Formula  Space group  Functional  Remark  Highest optical phonon frequency at Γ [1/cm]
NaNbS₃  Amm2, #38  PET-OMAD-S (machine-learned potential)  without LO-TO splitting  429